Relaxed structures from a DFT study of the reaction RuCl4* + H* → RuCl3* + HCl* on Ru/Si-terminated CsCl-type RuSi(110) precovered with 12.3 H per nm²

They can include metastable forms and reference structures, such as a clean host or a free molecule. Learned potentials proposed many of the starting structures, and made any amorphous part.

A slab (H12Ru32Si32), relaxed in rev-vdW-DF2 with the first 32 atoms held:
76
Lattice="10.1525 0 0 -3.3842 9.5719 0 0 0 22.5" pbc="T T F"
Ru 0.846 1.196 6
Si 3.384 1.196 6
Ru 5.922 1.196 6
Si 8.46 1.196 6
Si 0 3.59 6
Ru 2.538 3.59 6
Si 5.076 3.59 6
Ru 7.614 3.59 6
Ru -0.846 5.982 6
Si 1.692 5.982 6
Ru 4.23 5.982 6
Si 6.768 5.982 6
Si -1.692 8.375 6
Ru 0.846 8.375 6
Si 3.384 8.375 6
Ru 5.922 8.375 6
Si 0 0 8.072
Ru 2.538 0 8.072
Si 5.076 0 8.072
Ru 7.614 0 8.072
Ru -0.846 2.393 8.072
Si 1.692 2.393 8.072
Ru 4.23 2.393 8.072
Si 6.768 2.393 8.072
Si -1.692 4.786 8.072
Ru 0.846 4.786 8.072
Si 3.384 4.786 8.072
Ru 5.922 4.786 8.072
Ru -2.538 7.179 8.072
Si 0 7.179 8.072
Ru 2.538 7.179 8.072
Si 5.076 7.179 8.072
Ru 5.938 1.184 10.131
Ru 2.539 3.588 10.105
Ru 7.631 3.578 10.131
Ru -0.862 5.993 10.131
Ru 4.231 5.982 10.104
Ru 0.831 8.387 10.131
Ru 0.848 1.2 10.168
Si 3.372 1.185 10.191
Si 8.453 1.201 10.202
Si -0.008 3.573 10.191
Si 5.056 3.602 10.17
Si 1.711 5.968 10.17
Si 6.775 5.998 10.191
Si -1.685 8.37 10.203
Si 3.397 8.387 10.191
Ru 5.92 8.372 10.168
Si -0.001 0 12.179
Ru 4.241 2.387 12.17
Si 6.759 2.399 12.21
Si 1.74 2.459 12.233
Si -1.691 4.786 12.211
Ru 0.839 4.79 12.17
Ru 5.931 4.778 12.168
Si 5.03 7.112 12.232
Si 0.011 7.17 12.21
Ru 2.53 7.183 12.17
Si 1.692 9.57 12.21
Ru 7.615 0.006 12.268
Ru 9.299 2.389 12.268
Si 3.385 4.784 12.325
Ru -2.532 7.182 12.268
Ru -0.847 9.565 12.268
H 1.806 0.532 13.627
H 6.841 0.552 13.607
H -0.096 1.876 13.622
H 8.529 2.936 13.609
H -1.756 6.636 13.606
H 6.868 7.693 13.626
H -0.071 9.019 13.606
H 4.963 9.034 13.624
H 4.494 2.226 13.779
H 6.162 4.601 13.779
H 0.629 4.954 13.785
H 2.308 7.327 13.785
